At the HSE level, a Sb_Sc center in ScSr₂SbO₆ (space group P2₁/c) (remark: further charges may be stable) shows an ε(2+/0) − E_v of 3.35 eV and an E_c − ε(2+/0) of 2.35 eV.
According to r²SCAN, Hf vacancy in HfZrO4 (space group Pc) (an ordered alloy) (remark: v_Hf(0) can rearrange into a lower defect; the host may rearrange around v_Hf(0); the host may rearrange around v_Hf(-1); v_Hf can rearrange into a lower defect) has an acceptor ionization energy (0/-) of 0.69 eV.
According to DD-RSH-CAM, a Ni_Zn center in Zn₄KP₃ (space group R3̄m) (Wyck. 6c, x/a = 0, y/b = 0, z/c = 0.2) has an acceptor ionization energy (0/-) of 0.94 eV and an E_c − ε(0/-) of 0.47 eV.
According to r²SCAN+rVV10 with HSE06 band edges, Cl on As's site in zinc-blende InAs (space group F-43m) has an ε(2+/+) − E_v of 0.41 eV, an E_c − ε(2+/+) of 0.01 eV, an ε(+/0) − E_v of 0.42 eV and a donor ionization energy (+/0) of 0.00 eV.
At the HSE level, a Ba_Sn center in K2NiF4-type SnBa₂O₄ shows an ε(-/2-) − E_v of 2.08 eV and an E_c − ε(-/2-) of 2.29 eV.
According to HSE, a V_Ca center in CaSiO₃-walstromite (2i position, fractional coordinates 0.41, 0.77, 0.35) has an ε(2+/+) − E_v of 0.14 eV, an E_c − ε(2+/+) of 6.46 eV, an ε(+/0) − E_v of 0.70 eV, a donor ionization energy (+/0) of 5.90 eV, an acceptor ionization energy (0/-) of 1.48 eV and an E_c − ε(0/-) of 5.13 eV.
According to r²SCAN, O vacancy in wurtzite BeO (space group P63mc) (remark: some electrons of v_O(-4) may be the host's own; v_O(-4) has rearranged away from the named sites; v_O(-4) may not be converged; the host may rearrange around v_O(-4)) has an ε(2-/4-) − E_v of 8.07 eV.
At the r²SCAN+rVV10 with HSE06 band edges level, a V_Na center in InTm₂Na₃Se₆ (space group C2/m) (Wyckoff position 4g (0, 0.33, 0)) (remark: further charges may be stable; 4f levels left out) shows an acceptor ionization energy (0/-) of 0.26 eV and an E_c − ε(0/-) of 1.94 eV.
At the DD-RSH-CAM level, a V_Te center in ordered ZnTe₀.₅Se₀.₅ (space group P3m1) (remark: further charges may be stable) shows an ε(2+/0) − E_v of 0.62 eV and an E_c − ε(2+/0) of 1.35 eV.
According to HSE, an Al_Mg center in MgCu₂SiTe₃S (space group Cm) has an ε(+/0) − E_v of 1.45 eV and a donor ionization energy (+/0) of 0.27 eV.
At the HSE level, a Sb_Si center in HfRu₂Si (space group Fm3̄m) shows an ε(+/0) − E_v of 0.84 eV and a donor ionization energy (+/0) of 0.00 eV.
According to HSE, an Inᵢ center in InY₃O₆ (space group R3̄) has an ε(2-/3-) − E_v of 4.65 eV and an E_c − ε(2-/3-) of 0.55 eV.
According to HSE, P on Si's site next to Ti on Hf's site in HfSiO4 (space group I41/amd) has an ε(2-/3-) − E_v of 6.41 eV and an E_c − ε(2-/3-) of 0.83 eV.
At the r²SCAN with HSE06 band edges level, a N_S center in CuBSeS (space group Cc) shows an acceptor ionization energy (0/-) of 0.07 eV and an E_c − ε(0/-) of 2.31 eV.
According to r²SCAN+rVV10 with HSE06 band edges, a Se_Zn center in ordered Mg₀.₈Zn₀.₂Se (space group R3m) has an ε(-/2-) − E_v of 2.44 eV and an E_c − ε(-/2-) of 0.61 eV.
According to r²SCAN+rVV10 with HSE06 band edges, H vacancy in C2H8NNaO6P2 (space group P-1) (site 2i at 0.25 0.92 0.98) has an ε(+/-) − E_v of 2.09 eV and an E_c − ε(+/-) of 5.14 eV.
According to r²SCAN with HSE06 band edges, a Zn_Sc center in Sc₂S₃ (space group C2/m) (Wyckoff position 4g (0, 0.33, 0)) (remark: further charges may be stable) has an ε(+/-) − E_v of 0.29 eV and an E_c − ε(+/-) of 1.62 eV.
According to HSE, a F_Se center in Zn₃Te₂Se (space group Cc) has an ε(+/-) − E_v of 1.51 eV and an E_c − ε(+/-) of 0.71 eV.
At the r²SCAN with HSE06 band edges level, W on Zn's site in Zn3WN4 (space group Pmn21) (site 4b at 0.25 0.33 0.5) shows an ε(4+/3+) − E_v of 1.08 eV, an E_c − ε(4+/3+) of 2.76 eV, an ε(3+/2+) − E_v of 1.60 eV, an E_c − ε(3+/2+) of 2.25 eV, an ε(2+/+) − E_v of 2.22 eV and an E_c − ε(2+/+) of 1.63 eV.
At the HSE level, a Hᵢ center in Ti₇LiCs₃O₁₆ (space group P1) shows an ε(+/0) − E_v of 3.82 eV, a donor ionization energy (+/0) of 0.74 eV, an acceptor ionization energy (0/-) of 4.28 eV and an E_c − ε(0/-) of 0.28 eV.
At the r²SCAN with HSE06 band edges level, a V_B center in Ba₂Sc₂B₄O₁₁ (space group C2/c) (Wyckoff position 8f (0.05, 0.33, 0.91)) shows an ε(2+/+) − E_v of 0.55 eV, an E_c − ε(2+/+) of 4.77 eV, an ε(+/0) − E_v of 1.49 eV, a donor ionization energy (+/0) of 3.83 eV, an acceptor ionization energy (0/-) of 2.20 eV and an E_c − ε(0/-) of 3.12 eV.
At the r²SCAN with HSE06 band edges level, a Hᵢ center in Ca₅P₈ (space group C2/m) shows an ε(+/-) − E_v of 1.43 eV and an E_c − ε(+/-) of 0.45 eV.
At the r²SCAN with HSE06 band edges level, N vacancy in NaLiB2N2H10 (space group P-1) (site 2i at 0.11 0.76 0.14) shows an ε(+/-) − E_v of 3.49 eV and an E_c − ε(+/-) of 2.07 eV.
According to PBE0, the (Mg_Al + O_N) complex in wurtzite AlN has an ε(+/0) − E_v of 0.46 eV.